Simulation summary

- ScRuSn2 [Cmce, no. 64]: r2SCAN meta-GGA D_calc 7.30 g/cm3, E_compound − E_competing phases -6 meV atom⁻¹, atomization energy per atom 4.71 eV atom⁻¹, D(E_F) 0.08 per eV per atom
- YGe3N3 [P1, no. 1]: r2SCAN meta-GGA D_calc 5.24 g/cm3, E_compound − E_competing phases 90 meV atom⁻¹, atomization energy per atom 4.86 eV atom⁻¹